{"formula": "Mg₃O₈Zn₅", "sg": "Pm, #6", "case": "Mg-site Cu (CuMg) (site 2 of 3), 1/6 substitution", "xc": "PBEsol", "substitution energy E_sub [eV]": 5.10}
{"formula": "HfS₄Ti", "sg": "Pc, #7", "xc": "PBE", "mean interatomic distance between hafnium and its 7 nearest neighbouring atoms [Å]": 2.598}
{"formula": "Ga₃S₂Sb₃Se₆Te", "case": "2D form", "xc": "PBE", "remark": "doubtful", "ionization potential [eV]": 4.86}
{"formula": "NbMn", "sg": "Cmmm", "case": "(010) surface, 9.0 Å film", "xc": "PBE", "magnetic moment per atom [Bohr magnetons per atom]": 0.43}